BiYO₃ [R3̄, no. 148], (101̄1) surface plane, 9.8 Å thick; r²SCAN; electron affinity χ: 2.80 eV
MgZnSe2 [Pmc21], (010) surface, 21.3 Å film; PBEsol; electron affinity χ: 3.99 eV
InP, (110) film, thickness ~10 Å, Sb replacing the outermost P atoms; HSE06; electron affinity χ: 3.80 eV
InScS₃, neutral vacant sulfur site (next to 2 In and 1 Sc) in a sheet, periodic cell with 20 atoms; r²SCAN (remark: doubtful); electron affinity χ: 4.93 eV
AgMgCl₃ [P2₁/m, no. 11], (001) surface plane, 17.7 Å thick; HSE06; electron affinity χ: 3.38 eV
V2CdBr6, sheet; HISS; electron affinity χ: 2.93 eV
ReSrF₆ [Fm3̄m, no. 225], (110) surface plane, 9.2 Å thick; HSE06; electron affinity χ: 3.76 eV
KEuPdO3 [C2/m], (100) surface, 6.3 Å film; HSE06; electron affinity χ: 2.25 eV
ZrHf₂S₃Se₃ [P31m, no. 157], sheet, 1 monolayer; rVV10; electron affinity χ: 5.16 eV
Sc₃NO₃ [P2₁/m, no. 11], (010) surface plane, 7.8 Å thick; r2SCAN+D3(BJ)-ATM; electron affinity χ: 2.80 eV
Hf₂N₂O [P2₁/m, no. 11], (010) surface plane, 3.4 Å thick; HISS; electron affinity χ: 2.11 eV
HfMgN₂ [R3̄m, no. 166], (101̄0) surface plane, 5.5 Å thick; HSE06; electron affinity χ: 3.95 eV
Ge₆SnSe₈, sheet; r²SCAN; electron affinity χ: 4.72 eV
Bi₂HgRb₂Cs₂ [R3̄m, no. 166], (112̄0) surface plane, 9.5 Å thick; HSE06; electron affinity χ: 2.33 eV
SnLiBr₃, neutral vacant lithium site in a sheet, periodic cell with 20 atoms; r2SCAN+D3(BJ) (remark: doubtful); electron affinity χ: 5.93 eV
ZrMgN₂ [I4₁/amd, no. 141], (101) surface plane, 8.0 Å thick; HISS; electron affinity χ: 2.06 eV
CsO [Cmce, no. 64], (110) surface plane, 13.3 Å thick; r2SCAN+D4; electron affinity χ: 0.45 eV
CaSr₂O₃ [P3̄m1, no. 164], (101̄0) surface plane, 12.3 Å thick; r²SCAN; electron affinity χ: 1.76 eV
HgCd₃O₄ [Pmn2₁, no. 31], (110) surface plane, 9.6 Å thick; GAM; electron affinity χ: 5.17 eV
orthorhombic InAgSe₂, (100) surface plane, 3.7 Å thick; r2SCAN+rVV10; electron affinity χ: 3.67 eV
PbCa₂I₆ [P3̄1m, no. 162], sheet, number of layers: 3; HSE06+D3; electron affinity χ: 2.80 eV
EuLi₂GeS₄ [I4̄2m, no. 121], (100) surface plane, 6.5 Å thick; HSE06; electron affinity χ: 3.64 eV
Hg₅S₃Se₂ [C2, no. 5], (100) surface plane, 18.9 Å thick; HSE06; electron affinity χ: 5.13 eV
ThCs₂I₆ [P3̄m1, no. 164], (0001) surface plane, 20.5 Å thick; HISS; electron affinity χ: 2.45 eV
Bi2Sb4SeTe8 [Cm], sheet, 1 layer; HSEsol (remark: doubtful); electron affinity χ: 4.26 eV
SiTe2, neutral Te vacancy (site 2 of 2) in a sheet, 24-atom cell; PBEsol+D3(BJ); electron affinity χ: 3.74 eV
AlGaIn₃Sb₅ [Imm2, no. 44], (100) surface plane, 9.0 Å thick; PBEsol; electron affinity χ: 4.03 eV
Cd₂STe [R3m, no. 160], (112̄0) surface plane, 4.4 Å thick; r²SCAN; electron affinity χ: 3.45 eV
Pb₃Mg₂S₄Se [R3̄m, no. 166], (112̄0) surface plane, 4.0 Å thick; optPBE-vdW; electron affinity χ: 3.00 eV
KNaZnO2 [C2/c], (010) surface, 9.6 Å film; SCAN+rVV10; electron affinity χ: 1.06 eV
rhombohedral KO₃I, (112̄0) surface plane, 6.2 Å thick; HSE06@PBE; electron affinity χ: 2.36 eV
Ga₂In₃PSb₄ [R3m, no. 160], (112̄0) surface plane, 6.6 Å thick; PBEsol; electron affinity χ: 4.58 eV